Calculations on Ga2Al4As5P in P3m1 with DFT (r2SCAN) yield an elastic stiffness constant C33 of 166.3 GPa, an elastic stiffness constant C44 of 37.62 GPa, a VRH Poisson's ratio of 0.252, an empirically predicted hardness H_V of 6.954 GPa, a longitudinal sound speed in the polycrystalline material of 5.871 km s⁻¹ and a transverse wave speed c_T in a polycrystalline solid of 3.381 km s⁻¹. Calculations on NiCuAl in Imma with EAM (force field) yield a modulus of rigidity (Hill average) of 44.34 GPa, an E_VRH of 117.8 GPa, a VRH Poisson's ratio of 0.329, a longitudinal sound speed in the polycrystalline material of 5.385 km s⁻¹, a transverse wave speed c_T in a polycrystalline solid of 2.719 km s⁻¹ and a Debye temperature derived from elastic moduli of 378.6 K. Calculations on NaYbF3 in Pm-3m with DFT-PBEsol (remark: 4f levels left out) yield a median of the energy distribution of optical transitions of 13.27 eV and a near-Fermi-level density of states (DOS, window half-width ≈ 0.2 eV) of 4.014 states/eV per atom. With DFT (LDA), we obtain for C4Br4S3 in P-1 a calculated minimum vertical band gap of 1.357 eV. Calculations on AgNCO in R3m with DFT-PBEsol yield a minimum optical phonon frequency ω_min at the Γ point (imaginary modes negative) of 51.05 cm⁻¹, an average ε_∞ of 3.475, a directionally averaged long-wavelength refractive index of 1.864 and a refractive index difference n_e − n_o of 0.369. With WC, we obtain for CuPtO3 in Cmmm a calculated E_g of 0.00 eV. With vdW-DF, we obtain for monochlorogermane in Cmc21 (on the lattice of SiH3Cl) (remark: doubtful) a hole effective mass m_h* harmonically averaged over directions of 1.633 m_0. Calculations on TiTa4Cr5 in P4/mmm with optB88-vdW yield a near-Fermi-level density of states (DOS, window half-width ≈ 0.2 eV) of 1.224 states/eV per atom. With MACE-MPA-0 (machine-learned potential), we obtain for LiRuO3 in R3c a bulk modulus B_0 of 144 GPa. With HSE12s, we obtain for Ti5Co2 in C2/c (-1% uniaxial strain along [010]) a calculated E_g of 0.00 eV. Calculations on In3VO7 in R3m (-1% biaxial strain in the (0001) plane) with DFT (r2SCAN) yield a strain energy E_s of 0.864 meV per atom and a mean in-plane stress σ_∥ (positive = tensile) of -0.723 GPa. With PBEsol+SOC, we obtain for UNiGa5 in P4/mmm (remark: not the ground state; doubtful) a total magnetic moment per atom of 0.07 Bohr magnetons per atom.